First-principles data

Within r²SCAN, the F–Be complex (F_C–Be_Si) in 4H-carborundum (space group P6_3mc, hexagonal) (4H polytype, -1 charge state, at the C site with 4 Si neighbors at 1.89 Å and the Si site with 4 C neighbors at 1.89–1.90 Å) is found to have a Bader charge of C (mean over 2 atoms 2.1 Å from the defect's centre) of -2.76 e, a Bader charge of C (one atom 2.5 Å from the defect's centre) of -2.76 e, a Bader charge of Si (one atom 2.5 Å from the defect's centre) of 2.85 e, a Bader charge of Si (mean over 2 atoms 2.8 Å from the defect's centre, the lower in value of 2 sorts there) of 2.04 e, a Bader charge of Si (mean over 2 atoms 2.8 Å from the defect's centre, the higher in value of 2 sorts there) of 2.74 e and a Bader charge of Si (mean over 2 atoms 3.1 Å from the defect's centre) of 2.72 e. Within r2SCAN on r2SCAN+rVV10 geometries, a C atom (bonded to 2 H, O and C; one of 3 alike) of intact adsorbed (3-aminopropyl)triethoxysilane on pristine copper (111) substrate (adsorbate coverage of 0.67 per nm²) is found to have a Bader charge of C (ground state) of 0.52 e, a Bader charge of C (with the core hole, counting its charge) of -0.57 e, an adsorbate's gain of Bader electrons with the core hole (which overstates the charge transfer) of 0.31 and a range of the initial-state C 1s shifts over the like atoms (highest less lowest) of 0.10 eV. Within r2SCAN on r2SCAN+rVV10 geometries, a C atom (in C6H14N; bonded to H, N and 2 C; one of 2 alike) of the adsorbed product of the step SiH3(NiPr2) → SiH3* + NiPr2* on TiN(100) (clean surface) (adsorbate coverage of 0.86 per nm²) (remark: the product may have lower forms) is found to have a Bader charge of C (ground state) of 0.44 e and a range of the initial-state C 1s shifts over the like atoms (highest less lowest) of 0.06 eV. Within r2SCAN on r2SCAN+rVV10 geometries, a C atom (bonded to 2 C and F) of intact adsorbed hexafluorobutadiene on bare (0001)-oriented β-Si3N4 surface (adsorbate coverage of 0.67 per nm²) (remark: the surface is metastable, as it has a lower form; at best metastable, as a reacted form is lower) is found to have a Bader charge of C (ground state) of 0.58 e.